DFT results

tetragonal HfGeO4 [P-421m, #113] by PBE+U -> calculated Eg^dir 2.425 eV
monoclinic indium aluminum selenide (InAlSe3) [Cm, #8] by SevenNet-l3i5+D3(BJ) (machine-learned potential) (remark: without LO-TO splitting) -> highest optical phonon frequency at Γ 366 cm^-1